First-principles data

Within PET-OMAD-S (machine-learned potential), Tl2Al2SeS3 (C2/m) is found to have a volume of 28.3 Å^3/atom.